Compound & Case & Theory & Remark & ΔG(separated reactants → product complex) at 25 °C [kJ/mol] \\
\hline
aqueous cleavage of the B-N bond of B(OH)2-NHB(NH2)2 (a cluster model of boron nitride) by HF2⁻ & associative attack at 1 molar etchant, with 3 more water molecules included explicitly & ωB97M-V/SMD//B3LYP-D4 & this method missed its lab check & -14.4 \\
aqueous cleavage of the Ge-Ge bond of Ge(OGeH3)3-GeH3 (a cluster model of germanium under its native oxide) by OH⁻ & associative attack at 1 molar etchant, with 3 more water molecules included explicitly & ωB97M-V/C-PCM//B3LYP-D4 & this method missed its lab check & 1.0 \\
the aqueous cleavage of the Si-Ge bond of SiF3-GeH3 (a cluster model of SiGe) by HF & 3 further explicit waters, etchant at 1 mol/L, associative path & LC-ωPBE-D3(BJ)/SMD//B3LYP-D4 & this method missed its lab check & -78.8 \\
Si(CH$_3$)$_2$(NH$_2$)–NHSiH$_3$ + H$_3$O⁺(aq) (Si–N acid hydrolysis, SiCN cluster model) & associative attack at 1 molar etchant, with 3 more water molecules included explicitly & ωB97M-V/SMD//B3LYP-D4 & this method missed its lab check & -54.3 \\
SiF$_3$-OB(OH)$_2$ + H$_3$PO$_4$ reaction in water (Si–O cleavage, borosilicate glass cluster model) & associative attack at 1 molar etchant, with 3 more water molecules included explicitly & r²SCAN-D4/SMD//B3LYP-D4 & this method missed its lab check & 7.6 \\
the aqueous cleavage of the Si-Si bond of Si(OH)F-Si on an edge of a ten-atom cage cut from silicon and capped with H, as on a (100) face (a cluster model of silicon) by HF2⁻ & 3 further explicit waters, etchant at 1 mol/L, associative path & ωB97M-V/SMD//B3LYP-D4 & this method missed its lab check & -113.6 \\
Ge–O bond cleavage in Ge(OH)$_3$-OSi(OH)$_3$ (a cluster model of SiGe oxide) by HF in aqueous solution & associative attack at 1 molar etchant, with 3 more water molecules included explicitly & ωB97M-V/C-PCM//B3LYP-D4 & this method missed its lab check & 22.1 \\
aqueous cleavage of the Si-Si bond of SiH3-SiH3 (a cluster model of silicon) by F⁻ & associative attack at 1 molar etchant, with 3 more water molecules included explicitly & PBE0-D3(BJ)/SMD//B3LYP-D4 & this method missed its lab check & -17.4 \\
splitting of the SiF-Si surface dimer at its Si-Si bond by HF$_2$⁻ dissolved in water, on a nine-atom Si(100) cage with added H termination that models silicon & associative attack at 1 molar etchant, with 3 more water molecules included explicitly & ωB97M-V/C-PCM//B3LYP-D4 & this method missed its lab check & -105.4 \\
aqueous B(OH)F-OSi(OH)$_3$ + H2O reaction (B-O cleavage, borosilicate glass cluster model) & associative reaction in pure water with 3 more waters included explicitly & PBE0-D3(BJ)/SMD//B3LYP-D4 & this method missed its lab check & 4.0 \\
aqueous cleavage of the Si-O bond of Si(OH)-O at a corner of the prism Si6O9, on the edge between its two triangles, whose other corners bear H (a cluster model of SiO2) by water (helped by H3PO4) & associative attack at 1 molar etchant, with 3 more water molecules included explicitly & ωB97M-V/C-PCM//B3LYP-D4 & this method missed its lab check & 49.5 \\
the aqueous cleavage of the Si-Sn bond of SiF3-SnH3 (a cluster model of SiGeSn) by HF & 3 further explicit waters, etchant at 1 mol/L, associative path & DLPNO-CCSD(T)/CBS//B3LYP-D4 plus ωB97M-V/SMD solvation & this method missed its lab check & -74.4 \\
reaction of the HF$_2$⁻ anion with GeCl$_2$(OH)–OGeH$_3$ (model compound for GeO$_2$) that cleaves the Ge–O linkage in water & associative attack at 1 molar etchant, with 3 more water molecules included explicitly & ωB97M-V/C-PCM//B3LYP-D4 & this method missed its lab check & -15.1 \\
H$_2$SO$_4$-assisted hydrolysis of the Si–O bond in the SiO$_2$ cluster model Si(OSiH$_3$)F$_2$-OSiH$_3$ in aqueous solution & 3 additional explicit water molecules, 1 M preassociated etchant, associative pathway & LC-ωPBE-D3(BJ)/SMD//B3LYP-D4 & this method missed its lab check & 47.7 \\
Si–N bond cleavage by aqueous H$_2$F$_3$⁻ in the silicon nitride cluster model Si(OH)$_3$-N(SiH$_3$)$_2$ & associative attack at 1 molar etchant, with 3 more water molecules included explicitly & PBE0-D3(BJ)/SMD//B3LYP-D4 & this method missed its lab check & -21.4 \\
aqueous cleavage of the Ti-N bond of Ti(OH)3-NHTi(OH)3 (a cluster model of the oxidised surface of a nitride of Ti) by HF2⁻ with NH4⁺ & via initial addition of the incoming ligand to the metal, 1 M etchant as a preformed complex, 3 added explicit waters & LC-ωPBE-D3(BJ)/SMD//B3LYP-D4 & this method missed its lab check; includes the metal's uptake of water; the metal may hold too few waters; forms with a further bridge, which can be much lower, were left out & -107.2 \\
water attack on a SiF$_3$-CH$_2$SiH$_3$ cluster representing SiC or SiCO with Si–C bond rupture in aqueous medium & associative reaction in pure water with 3 more waters included explicitly & DLPNO-CCSD(T)/CBS//B3LYP-D4 plus ωB97M-V/SMD solvation & this method missed its lab check & -40.0 \\
reaction of the HF$_2$⁻ anion with GaF$_2$(H$_2$O)–OGa(OH)$_2$(H$_2$O) (model compound for Ga$_2$O$_3$) that cleaves the Ga–O linkage in water & microsolvated by 3 extra waters, 1 mol/L etchant, metal binds the entering ligand first & r²SCAN-D4/SMD//B3LYP-D4 & this method missed its lab check; includes the metal's uptake of water; the metal may hold too few waters; forms with a further bridge, which can be much lower, were left out & -48.2 \\
Zr–N bond breaking by HF$_2$⁻(aq) in the Zr(OH)$_3$-NH$_2$ cluster model of an oxidized Zr nitride surface & microsolvated by 3 extra waters, 1 mol/L etchant, metal binds the entering ligand first & ωB97M-V/SMD//B3LYP-D4 & this method missed its lab check; includes the metal's uptake of water; the metal may hold too few waters & -149.4 \\
the aqueous cleavage of the Ti-N bond of Ti(OH)3-NH2 (a cluster model of the oxidised surface of a nitride of Ti) by HCl & 3 further explicit waters, etchant at 1 mol/L, its parts already together, a path on which the metal first binds the new group & PBE0-D3(BJ)/SMD//B3LYP-D4 & this method missed its lab check; includes the metal's uptake of water; the metal may hold too few waters & -48.6 \\
the aqueous cleavage of the Ge-Ge bond of GeH(GeH3)(OH)-GeH3 (a cluster model of germanium) by OH⁻ & 3 further explicit waters, etchant at 1 mol/L, associative path & ωB97M-V/SMD//B3LYP-D4 & this method missed its lab check & 14.1 \\
the aqueous cleavage of the Ge-O bond of Ge(OH)3-OH by HF & 3 further explicit waters, etchant at 1 mol/L, associative path & ωB97M-V/SMD//B3LYP-D4 & this method missed its lab check & -1.5 \\
reaction of the HF$_2$⁻ anion with Zr(OH)$_2$F–OZr(OH)$_3$ (model compound for ZrO$_2$) that cleaves the Zr–O linkage in water & microsolvated by 3 extra waters, 1 mol/L etchant, metal binds the entering ligand first & PBE0-D3(BJ)/SMD//B3LYP-D4 & this method missed its lab check; includes the metal's uptake of water; the metal may hold too few waters; forms with a further bridge, which can be much lower, were left out & -109.7 \\
the aqueous cleavage of the B-O bond of B(OH)2-OSi(OH)3 (a cluster model of borosilicate glass) by HF with H3PO4 & 3 further explicit waters, etchant at 1 mol/L, its parts already together, associative path & PBE0-D3(BJ)/SMD//B3LYP-D4 & this method missed its lab check & 11.6 \\
Si–N bond cleavage by F⁻ in the silicon nitride cluster model Si(NH$_2$)$_3$-NHSiH$_3$ in aqueous solution & associative attack at 1 molar etchant, with 3 more water molecules included explicitly & LC-ωPBE-D3(BJ)/SMD//B3LYP-D4 & this method missed its lab check & 16.5 \\
the aqueous cleavage of the Si-O bond of Si(OH)3-OCH3 (a cluster model of deposited SiO2) by HF & 3 further explicit waters, etchant at 1 mol/L, associative path & r²SCAN-D4/SMD//B3LYP-D4 & this method missed its lab check & -9.7 \\
gallium silicate model compound Si(OH)$_3$-OGa(OH)$_2$(H$_2$O) undergoing Si–O cleavage by HF in aqueous medium & associative attack at 1 molar etchant, with 3 more water molecules included explicitly & ωB97M-V/SMD//B3LYP-D4 & this method missed its lab check; includes the metal's uptake of water; the metal may hold too few waters; forms with a further bridge, which can be much lower, were left out & -9.1 \\
aqueous-phase reaction of OH⁻ with SiH$_2$(OH)-SiH$_2$F (Si cluster model) that breaks the Si-Si bond & associative attack at 1 molar etchant, with 3 more water molecules included explicitly & ωB97M-V/C-PCM//B3LYP-D4 & this method missed its lab check & -105.4 \\
Si-Si bond cleavage in Si(OH)$_3$-SiH$_2$OH (a cluster model of silicon) by HF in aqueous solution & associative attack at 1 molar etchant, with 3 more water molecules included explicitly & LC-ωPBE-D3(BJ)/SMD//B3LYP-D4 & this method missed its lab check & -114.9 \\
Ti-N bond breaking by aqueous H$_3$PO$_4$ etchant on surface-oxidized Ti nitride (surface cluster model Ti(OH)$_3$-NH$_2$) & microsolvated by 3 extra waters, 1 mol/L etchant, metal binds the entering ligand first & ωB97M-V/C-PCM//B3LYP-D4 & this method missed its lab check; includes the metal's uptake of water; the metal may hold too few waters & -64.4 \\
aqueous Si–Si hydrolysis of the silicon model cluster Si(OH)$_3$–SiH$_2$OH & associative reaction in pure water with 3 more waters included explicitly & LC-ωPBE-D3(BJ)/SMD//B3LYP-D4 & this method missed its lab check & -103.2 \\
HF-mediated Si–N bond breaking with H$_3$O⁺ participation in the Si(NHSiH$_3$)$_2$F-NHSiH$_3$ cluster model of SiN_x in aqueous media & 3 additional explicit water molecules, 1 M preassociated etchant, associative pathway & r²SCAN-D4/SMD//B3LYP-D4 & this method missed its lab check & -72.0 \\